Calculated properties

At the r²SCAN level, a Ga atom (bonded to 4 O at 1.81 to 1.85 Å) in amorphous form of InGaZnO4 (quenched, defect-free, sample ID 7) (remark: such values missed their lab check; a learned potential made the glass) shows a C_Q (e²qQ/h) of ⁷¹Ga of -15.7 MHz and an asymmetry parameter η of the electric field gradient tensor of 0.52.